DFT results

r2SCAN+rVV10 run on Re at the coincidence interface of Mo(110) with two sheets of graphene, most stable site, one solute atom per 1.12 nm², matched at 16:22 surface cells, rotated by 6.2°, graphene strained by -0.1% and -2.6% (remark: an idealized interface, with no sites tried inside the graphene) finished: smallest Re-Mo spacing around the Re solute = 2.69 Å, Bader charge on the Re solute atom = -0.80 e, on-site moment of the Re solute by Hirshfeld population analysis = 0.00 μB, Voronoi cell volume of the Re solute = 15.3 Å3